Simulation summary

| crystal | symmetry | case | functional | remark | result |
|---|---|---|---|---|---|
| YRhGa | Pnma | (001) surface, ending in Ga over Rh | DFT-r2SCAN | - | isotropic part of the surface stress tensor (positive for tension) 0.6 N/m |
| Pd3Bi | Pmma | (010) facet, terminated by a half layer of PdBi over 2 Pd | DFT-r2SCAN | - | isotropic part of the surface stress tensor (positive for tension) 1.6 N/m |
| NiCu7 | Fm-3m | dilute Mn solute | DFT-r2SCAN | it replaces Cu | dissolution energy at saturation 0.61 eV; ΔV 3.0 Å³ per solute atom; magnetic moment of the solute atom 3.8 μ_B |
| Cu2Al2Te3S | C2 | N atom occupying a S lattice site, in the growth that favours it most | r²SCAN+rVV10 with HSE06 band edges | - | formation energy E_f of the defect with charge 0 for a Fermi level at the top of the valence band 2.71 eV; formation energy E_f of the defect with charge -1 for a Fermi level at the top of the valence band 2.76 eV |
| anatase TiO2 | I41/amd | Mg on Ti's site next to N on O's site | DFT-HSE06 | - | metastable ε(4+/3+) − Ev 1.76 eV; metastable Ec − ε(4+/3+) 1.88 eV; metastable ε(3+/2+) − Ev 2.07 eV; metastable Ec − ε(3+/2+) 1.58 eV; metastable ε(2+/+) − Ev 2.58 eV; metastable Ec − ε(2+/+) 1.07 eV |
| GeSi2As3 | C2/m | (20-1) facet, terminated by As over 2 As, from the bulk band edges | r²SCAN+rVV10 | - | valence band maximum below the vacuum level 5.00 eV |
| Ti2Cu3 | I4/mmm | (101) facet, terminated by Cu over Cu and Cu | DFT-r2SCAN | - | work function Φ 4.27 eV |
| Sr4In2N | I4_1/amd | neutral In vacancy defect, In-rich | DFT-r2SCAN | - | defect formation energy (no ionic relaxation) 2.15 eV |